DFT results

[optB88-vdW] ScNb2Al (space group P4/mmm) (remark: doubtful: the average over energy may be far from the value at the Fermi level itself, and can even change the other way): DOS within ~0.2 eV of EF = 0.770 states/eV per atom